compound & space group & case & measured & theory & remark & highest phonon wavenumber at q = 0 (without LO–TO splitting) [1/cm] \\
\hline
WNb & Pm$\bar{3}$m, no. 221 & - & - & LDA & without LO-TO splitting & 238 \\
Bi2TeO6 & R-3 & - & - & MACE-MPA-0 (machine-learned potential) & without LO-TO splitting & 673 \\
CoNi$_{2}$B$_{3}$ & Amm2, no. 38 & - & - & SevenNet-l3i5 (machine-learned potential) & without LO-TO splitting & 773 \\
Ru$_{3}$ZnN & Pm$\bar{3}$m, no. 221 & - & - & PET-OMat-S (machine-learned potential) & without LO-TO splitting & 343 \\
GaAlP$_{2}$ & R3m, no. 160 & - & - & PBEsol & without LO-TO splitting & 438 \\
ZrTaSi$_{2}$ & Pmmm, no. 47 & - & - & PET-OMAD-S (machine-learned potential) & without LO-TO splitting & 402 \\
anatase-type ZrO2 & I41/amd & +1% biaxial strain in the (001) plane & unstrained ZrO2 (monoclinic, P21/c): highest zone-centre phonon = 757 cm⁻¹ (highest Raman-active mode, Raman spectroscopy) & PBEsol & without LO-TO splitting & 592 \\
rock-salt ZrN & Fm$\bar{3}$m, no. 225 & - & - & LDA & without LO-TO splitting & 512 \\